DFT results

DFT (r2SCAN) predicts that Nb2PtAu intermetallic (Cmmm) has a permittivity at 633 nm (ε1) of -11 and a permittivity at 633 nm (ε2) of 24.
DFT (r2SCAN) gives La3Pt2Ga9 intermetallic (Immm) an electrons per atom (filled shells, La 5d) of 2.2, a band centre from the Fermi level (filled shells, La 5d) of -2.58 eV, an electrons per atom (filled shells, La 4f) of 0.2, a band centre from the Fermi level (filled shells, La 4f) of -1.92 eV, an electrons per atom (filled shells, Pt 5d) of 8.9 and a band centre from the Fermi level (filled shells, Pt 5d) of -3.60 eV.
DFT (r2SCAN) gives Ba2ZnSn2 intermetallic (C2/m) a reflectance (450 nm) of 53 %, a reflectance (550 nm) of 53 %, a reflectance (633 nm) of 53 % and a reflectance (650 nm) of 52 %.
r²SCAN+rVV10 predicts that BiAuPtBaSb (P21/m) has an interband ε2 (3 eV) of 12 and an interband ε2 (5 eV) of 8.3.
r²SCAN with spin–orbit coupling predicts that C6H14Cl4N2Pd (P-1) has a valence spin splitting of 0.00 meV, a valence spin splitting coefficient α of 0.00 eV Å, a conduction spin splitting of 0.00 meV and a conduction spin splitting coefficient α of 0.00 eV Å.
DFT (r2SCAN) gives Zr5Ga intermetallic (P4/mmm) an energy of formation of -0.15 eV/atom.
DFT (r2SCAN) predicts that Ta2PdGa3 intermetallic (P63/mmc) has an electrons per atom (filled shells, Ga 4p) of 2.3 and a band centre from the Fermi level (filled shells, Ga 4p) of -4.40 eV.
DFT (r2SCAN) gives LaMnGa3 (I-4m2) a permittivity at 633 nm (ε1) of 2.8 and a permittivity at 633 nm (ε2) of 24.
DFT (r2SCAN) predicts that strontium titanium niobium oxide (Sr4Ti3Nb2O15) (R-3m) has a gap slope with pressure of 11.4 meV/GPa, a calculated gap slope with log volume of -2.20 eV, a calculated least direct gap slope with log volume of -2.25 eV and a hydrostatic bulk modulus of 194 GPa.
DFT (r2SCAN) gives NbYAsO (P4/nmm) an electrons per atom (filled shells, As 4p) of 3.7, a band centre from the Fermi level (filled shells, As 4p) of -2.88 eV, an electrons per atom (filled shells, O 2p) of 4.9 and a band centre from the Fermi level (filled shells, O 2p) of -3.98 eV.
DFT (r2SCAN) predicts that Nb6NiRu (Pm-3) has a field gradient Vzz (Nb) of 12.4 ×10²¹ V/m², a field gradient's asymmetry (Nb) of 0.46, a quadrupole coupling size (Nb) of 95.8 MHz, a highest NQR line (Nb) of 15.7 MHz, a field gradient Vzz (Ni) of 0.00 ×10²¹ V/m² and a field gradient Vzz (Ru) of 0.00 ×10²¹ V/m².
DFT (r2SCAN) predicts that Ca2Ag (Pnma) has an energy of formation of -0.20 eV/atom.
DFT (r2SCAN) predicts that FeAu5 intermetallic (P-62m) has a nearest neighbours (Au–Au) of 2.78 Å and a nearest neighbours (Fe–Au) of 2.84 Å.
DFT (r2SCAN) predicts that ScMoCr4 intermetallic (F-43m) has a mean Bader basin volume (Sc) of 9.8 Å³, a mean Bader basin volume (Mo) of 18.4 Å³ and a mean Bader basin volume (Cr) of 13.4 Å³.
DFT (r2SCAN) gives NiZnBi intermetallic (P21/m) an electrons per atom (filled shells, Ni 3d) of 9.0, a band centre from the Fermi level (filled shells, Ni 3d) of -1.77 eV, an electrons per atom (filled shells, Zn 3d) of 10, a band centre from the Fermi level (filled shells, Zn 3d) of -7.41 eV, an electrons per atom (filled shells, Bi 6s) of 1.9 and a band centre from the Fermi level (filled shells, Bi 6s) of -11.11 eV.
r²SCAN+rVV10 predicts that lanthanum molybdenum telluride (LaMo6Te8) (R-3) has a mean Bader basin volume (La) of 23.3 Å³, a mean Bader basin volume (Mo) of 15.5 Å³ and a mean Bader basin volume (Te) of 32.6 Å³.
DFT (r2SCAN) predicts that cubic Cu5Gd has a bulk modulus of 120 GPa.
r²SCAN with spin–orbit coupling gives barium zinc molybdenum oxide (BaZnMo2O8) (P-3m1) a valence spin splitting of 0.00 meV, a valence spin splitting coefficient α of 0.00 eV Å, a conduction spin splitting of 0.00 meV and a conduction spin splitting coefficient α of 0.00 eV Å.
r²SCAN+U shifted to the HSE06 gap predicts that lithium nickel neptunium oxide (Li2NiNpO6) (P1) has a refractive index at long wavelengths of 2.63, an electronic permittivity of 6.91, a refractive index at 589 nm of 3.27, a birefringence at long wavelengths of 0.351, a birefringence at 589 nm of 0.957 and an onset of direct absorption at 1 per μm of 1.87 eV.
DFT (r2SCAN) gives BaMg4Pd2 intermetallic (P42/mnm) a nearest neighbours (Mg–Pd) of 2.77 Å and a nearest neighbours (Ba–Pd) of 3.25 Å.
DFT (r2SCAN) predicts that ZrGeAs (P4/nmm) has a reflectance (450 nm) of 47 %, a reflectance (550 nm) of 50 %, a reflectance (633 nm) of 45 % and a reflectance (650 nm) of 45 %.
DFT (r2SCAN) predicts that Fe6Co intermetallic (R-3m) has a magnetisation of 2.53 T and a spin polarisation at Fermi level of -60 %.
DFT (r2SCAN) gives scandium hafnium cobalt silicide (ScHfCoSi2) (C2/m) an energy of formation of -0.83 eV/atom.
DFT (r2SCAN) gives cobalt nickel copper germanide (CoNiCuGe2) (Pmma) a field gradient Vzz (Co) of -1.21 ×10²¹ V/m², a field gradient's asymmetry (Co) of 0.31, a quadrupole coupling size (Co) of 12.3 MHz, a highest NQR line (Co) of 2.61 MHz, a field gradient Vzz (Ni) of -1.01 ×10²¹ V/m² and a field gradient's asymmetry (Ni) of 0.86.
DFT (r2SCAN) gives magnesium tantalum cobalt boride (Mg2TaCo5B2) (P4/mbm) a nearest neighbours (Co–B) of 2.04 Å, a nearest neighbours (Ta–Co) of 2.52 Å and a nearest neighbours (Mg–B) of 2.55 Å.
r²SCAN+rVV10 predicts that calcium yttrium antimonide (CaY4Sb5) (Immm) has a calculated band gap with spin-orbit coupling of 0.00 eV.
DFT (r2SCAN) gives Na5IrO6 (C2/m) a Curie temperature of 118 K, a mean field temperature of 169 K, a Curie Weiss temperature of 169 K and a magnon bandwidth of 80 meV.
DFT (r2SCAN) gives Ta6VPd (I4/mmm) a nearest neighbours (Ta–Pd) of 2.79 Å, a nearest neighbours (Ta–Ta) of 2.79 Å and a nearest neighbours (Ta–V) of 2.79 Å.
r²SCAN+rVV10 predicts that calcium tin sulfide (CaSn2S5) (Pmmn) has a hole density of states mass of 3.1 m_e, an effective density of valence states at 300 K of 1.3e+20 per cm³ and a distance to the next valence band of 0.00 eV.
DFT (r2SCAN) gives CaMgAuIn intermetallic (Cmc21) an energy of formation of -0.64 eV/atom.
DFT (r2SCAN) predicts that InTiSe2 (P-6m2) has a net moment of 0.14 μB/atom.
hybrid DFT (HSE06) gives Na2Cs2P2S6 (C2/m) a calculated band gap of 3.44 eV.